First-principles data

[HSE06 hybrid DFT] In4GaAs4Sb [R3m]: volume = 28.6 Å³/atom
[DFT-LDA] CuAlTe2 [R-3m]: density of states within about 0.2 eV of the Fermi level = 0.463 states/eV per atom, mean Fermi velocity = 6.074 10⁵ m/s
[rVV10] V4I5Br3 [Cm] (remark: not the ground state): formation energy = -0.89 eV/atom
[PET-OMat-S (machine-learned potential)] MgHg2ZnTeS3 [Cm]: bulk modulus = 48 GPa
[GGA-PBEsol] TiNbFe [Imma]: lowest optical phonon at the zone centre (negative if imaginary) = 21.02 cm⁻¹
[r2SCAN+rVV10] NaAlGeO4 [I-4]: volume = 13.7 Å³/atom
[PET-OMAD-S (machine-learned potential)] scheelite SrWO4 [I41/a]: shear modulus (Hill average) = 30.20 GPa, Young's modulus (Hill average) = 79.14 GPa, elastic constant C11 = 116.5 GPa, elastic constant C12 = 64.19 GPa, elastic constant C13 = 42.61 GPa, elastic constant C33 = 100.7 GPa
[rSCAN] PdIn2 [I4/mcm]: calculated band gap = 0.00 eV
[SevenNet-l3i5+D3(BJ) (machine-learned potential)] ZnPb3Te4 [P-43m]: volume = 41.8 Å³/atom
[rigid-ion Morse (force field)] perovskite magnesium metagermanate: bulk modulus = 219 GPa [measured: bulk modulus 229 GPa (perovskite)]
[GGA-PBEsol] TiTa2W5 [I4/mmm]: formation energy = -0.07 eV/atom
[r2SCAN meta-GGA] CaRhP [P-6m2] (remark: doubtful): density of states within about 0.2 eV of the Fermi level = 0.703 states/eV per atom
[HSE06 hybrid DFT] MnCo2Sn [Fm-3m], +3% (001) biaxial strain (remark: doubtful): lowest optical phonon at the zone centre (negative if imaginary) = 143.1 cm⁻¹
[WC] GaAl3P3As [Pmm2]: calculated band gap = 1.29 eV
[r2SCAN+D3(BJ)-ATM] ordered In0.2Al0.8Sb [I-4m2], -2.4% (001) biaxial strain: volume = 29.4 Å³/atom
[WC] barium carbodiimide [R-3m], -1% (0001) biaxial strain: calculated band gap = 3.05 eV
[r2SCAN meta-GGA] Ag2TiCrS4 [P2/m] (remark: doubtful): formation energy = -0.90 eV/atom
[r2SCAN meta-GGA] MnPb2 [I4/mcm], under +1.5% shear between [110] and [001] (remark: without LO-TO splitting): highest zone-center phonon = 159 cm-1
[SevenNet-0 (machine-learned potential)] ordered CdSe0.25Te0.75 [P4/mmm] (remark: without LO-TO splitting): highest zone-center phonon = 125 cm-1
[N12-SX] BaMnSO [P21/m]: magnetic moment = 0.00 μB/atom
[HSE06 hybrid DFT] BaZrV2O8 [P-3m1]: calculated smallest direct gap = 4.642 eV
[PET-OMAD-S (machine-learned potential)] gallium(III) nitride, under +1.5% shear between [0001] and [1-100]: energy relative to the unstrained cell = 0.724 meV/atom, shear stress = 1.337 GPa
[PET-MAD-S 1.6 (machine-learned potential)] silver(II) hexafluoroantimonate [P-1] (remark: doubtful: it includes the strain energy of another functional's geometry): formation energy = -2.20 eV/atom
[GGA-PBEsol] NbSiC [P4/nmm] (remark: without LO-TO splitting): highest zone-center phonon = 736 cm-1